First-principles data

We ran r2SCAN+rVV10 on the (110) surface of CaSn4Te5 [I4/mmm] (ending in CaSn4Te5 over CaSn4Te5, from the bulk band edges) and found that its electron affinity is 3.56 eV.
When a scheelite-type KO4Tc(001) slab (outermost layer 2 O, subsurface KTc, from the bulk band edges) is calculated with HSE06, the electron affinity is 3.97 eV.
When a Co2K6O5(110) slab [P4_2/mnm] (outermost layer K, subsurface K6Co2O6, from the bulk band edges) is calculated with r2SCAN+U, the electron affinity is 0.16 eV.
We ran HSE06 on a CrFO4S(11-1) slab [C2/c] (outermost layer O, subsurface S, O and 2 O, from the bulk band edges) and found that its electron affinity is 6.28 eV.
When a BaO17Si5Y4(010) slab [P2_1/m] (outermost layer a half-occupied layer of O, subsurface O and Y, from the bulk band edges) is calculated with HSE06, the electron affinity is 1.33 eV.
When a SSe5Sr6(10-1) slab [C2/m] (outermost layer SSe5Sr6, subsurface SSe5Sr6, from the bulk band edges) is calculated with HSE06, the electron affinity is 1.96 eV.
When an ordered MoSe0.5S1.5(0001) slab [P-6m2] (outermost layer S, subsurface Mo, S, S, Mo, S and S, from the bulk band edges) is calculated with HSE06, the electron affinity is 4.42 eV.
We ran r2SCAN on the (110) surface of Rb8ZrMo6O24 [C2/m] (ending in O over Rb and 2 O, from the bulk band edges) and found that its electron affinity is 2.51 eV.
When the (010) surface of Cs3HgCl5 [Pnma] (ending in Cs over Cl, from the bulk band edges) is calculated with HSE06, the electron affinity is 1.54 eV.
We ran r2SCAN on an A-site-ordered perovskite CaCu3Mn4O12(310) slab (outermost layer O, subsurface CuMn2 (out of Cu2Mn2) and O, from the bulk band edges) and found that its electron affinity is 4.86 eV.
When the (100) surface of TaO2 [P21/c] (ending in O over Ta, from the bulk band edges) is calculated with HSE06, the electron affinity is 3.76 eV.
We ran r2SCAN on a BaCu2Ge2O7(011) slab [Pnma] (outermost layer a half-occupied layer of O, subsurface a half-occupied layer of O and Ge, from the bulk band edges) and found that its electron affinity is 4.68 eV.
When a beta-B4CaO7(110) slab (outermost layer BO, subsurface 2 O, from the bulk band edges) is calculated with r2SCAN, the electron affinity is 0.13 eV.
We ran r2SCAN on the (0001) surface of BiTa7O19 [P-6c2] (ending in half a plane of O over O, from the bulk band edges) and found that its electron affinity is 5.94 eV.
We ran r2SCAN on the (10-11) surface of Zr2Ru3Sb2 [R3m] (ending in half a plane of Sb over Zr, from the bulk band edges) and found that its electron affinity is 2.83 eV.
We ran HSE06 on a FGaO4S(10-1) slab [C2/c] (outermost layer O, subsurface GaSO2F, from the bulk band edges) and found that its electron affinity is 3.71 eV.